Computed values

| Crystal | Space group | Case | Method | Remark | Result | experiment |
|---|---|---|---|---|---|---|
| ordered Na0.5Li0.5YTe2 | No. 8 | - | r²SCAN | - | harmonic average of the effective mass of holes over crystal directions 0.328 m_0 | - |
| KBiTi2O6 | No. 12 | - | GGA-PBE | - | harmonic average of the effective mass of holes over crystal directions 0.702 m_0 | - |
| ordered Ga0.75Al0.25As | No. 156 | - | PBEsol+D3 | - | harmonic average of the effective mass of holes over crystal directions 0.129 m_0 | - |
| SiSbAsO7 | No. 173 | (11-20) biaxial strain, ε = +2.4% | r2SCAN+D4 | - | harmonic average of the effective mass of holes over crystal directions 2.994 m_0 | - |
| YGaN2 | No. 115 | - | GGA-PBE | - | harmonic average of the effective mass of holes over crystal directions 1.463 m_0 | - |
| ordered ZnTe0.25Se0.75 | No. 215 | - | GGA-PBE | - | harmonic average of the effective mass of holes over crystal directions 0.196 m_0; Hill-averaged shear modulus G_H 25.81 GPa; VRH Young's modulus 66.62 GPa; C11 75.46 GPa; C12 41.78 GPa | - |
| Ga4AlP5 | R3m | -1.5% biaxial strain in the (0001) plane | DFT-LDA | - | harmonic average of the effective mass of holes over crystal directions 0.241 m_0; E(ε) − E(0) 6.024 meV atom⁻¹; average in-plane stress (σ_xx + σ_yy)/2 (tensile > 0) -3.216 GPa | - |
| YScSi2O7 | No. 5 | (001) biaxial strain, ε = +1.2% | r²SCAN | doubtful | harmonic average of the effective mass of holes over crystal directions 2.222 m_0 | - |
| SnSi6C7 | R3m | at 8 GPa | r²SCAN | - | harmonic average of the effective mass of holes over crystal directions 0.611 m_0 | - |
| B4NP3 | No. 160 | - | r²SCAN | - | harmonic average of the effective mass of holes over crystal directions 0.308 m_0 | - |
| TlScZr2O6 | No. 38 | - | GGA-PBE | doubtful | harmonic average of the effective mass of holes over crystal directions 1.440 m_0 | - |
| h-BN | No. 194 | - | vdW-DF-cx | doubtful | harmonic average of the effective mass of holes over crystal directions 0.909 m_0 | - |
| matlockite-type SrFBr | No. 129 | - | DFT-LDA | doubtful | harmonic average of the effective mass of holes over crystal directions 1.019 m_0 | - |
| β-NaS | P63/mmc | +3% biaxial strain in the (0001) plane | GGA-PBEsol | doubtful | harmonic average of the effective mass of holes over crystal directions 0.950 m_0 | - |
| CdSnO3 | C2/m | - | GGA-PBEsol | doubtful | harmonic average of the effective mass of holes over crystal directions 1.343 m_0 | - |
| 15R-SiC | - | - | r²SCAN | - | harmonic average of the effective mass of holes over crystal directions 0.593 m_0 | SiC (4H, P63mc): hole mass = 1 m_e (300 K) |
| Hf2Si2SO7 | Cm | - | SCAN | - | harmonic average of the effective mass of holes over crystal directions 1.540 m_0 | - |
| CaCu2O4 | I41/a | -3% biaxial strain in the (001) plane | BLYP+D3 | doubtful | harmonic average of the effective mass of holes over crystal directions 3.709 m_0 | - |
| pyrochlore Y2Mn2O7 | - | - | LDA+U | - | harmonic average of the effective mass of holes over crystal directions 1.507 m_0; maximum local spin moment 3.045 μ_B | - |
| Na2LiS3 | No. 38 | under biaxial strain of +2% in the (001) plane, other dimensions fixed | GGA-PBEsol | - | harmonic average of the effective mass of holes over crystal directions 0.906 m_0; E(ε) − E(0) 3.102 meV atom⁻¹; average in-plane stress (σ_xx + σ_yy)/2 (tensile > 0) 1.413 GPa | - |
| GeTi2O6 | No. 21 | - | GGA-PBEsol | doubtful | harmonic average of the effective mass of holes over crystal directions 2.199 m_0 | - |
| KMgYN2 | No. 115 | under 1 GPa pressure | TPSS | - | harmonic average of the effective mass of holes over crystal directions 2.442 m_0 | - |
| GaAl2AsSb2 | Imm2 | - | PW91 | - | harmonic average of the effective mass of holes over crystal directions 0.121 m_0 | - |
| ordered YSc0.5Ga0.5N2 | No. 160 | - | GGA-PBEsol | - | harmonic average of the effective mass of holes over crystal directions 0.580 m_0 | - |
| ordered Mg0.5Zn0.5Sc2O4 | No. 216 | - | GGA-PBEsol | - | harmonic average of the effective mass of holes over crystal directions 1.073 m_0 | - |
| ordered Sn0.5Ge0.25Si0.25O2 | No. 35 | - | r2SCAN+D3(BJ) | - | harmonic average of the effective mass of holes over crystal directions 1.514 m_0 | - |
| Ge2ZrSnO6 | No. 160 | under biaxial strain of +2% in the (10-10) plane, other dimensions fixed | GGA-PBEsol | doubtful | harmonic average of the effective mass of holes over crystal directions 2.122 m_0 | - |
| geikielite (MgTiO3) | No. 148 | -3% strain along the [11-20] axis, no transverse cell relaxation | GGA-PBEsol | doubtful | harmonic average of the effective mass of holes over crystal directions 1.671 m_0 | - |
| ordered Hf0.5Zr0.5S2 | No. 12 | - | GGA-PBE | - | harmonic average of the effective mass of holes over crystal directions 0.653 m_0 | - |
| GaSBr | - | nanosheet, +1% equibiaxial in-plane strain | GGA-PBEsol | - | harmonic average of the effective mass of holes over crystal directions 0.444 m_0; E(ε) − E(0) 1.449 meV atom⁻¹; average in-plane stress (tensile positive) 0.913 N/m | - |
| YSc2In3N6 | C2/m | +1% biaxial strain in the (010) plane | GGA-PBE | doubtful | harmonic average of the effective mass of holes over crystal directions 0.566 m_0 | - |
| LaNbO4 | No. 115 | - | r²SCAN | doubtful | harmonic average of the effective mass of holes over crystal directions 5.277 m_0 | - |